First-principles data

According to GGA-PBE, La₃VAs₅ in P6₃/mcm has a magnetization M of 0.12 μB per atom.
According to r2SCAN+rVV10, Tl₂Pt₃SeS₃ in Cm has a magnetization M of 0.00 μB per atom.
According to r²SCAN, Na2Au in I4/mcm has a magnetization M of 0.00 μB per atom.
According to r2SCAN+rVV10, Cs₂AgVS₄ in Fddd has a magnetization M of 0.00 μB per atom.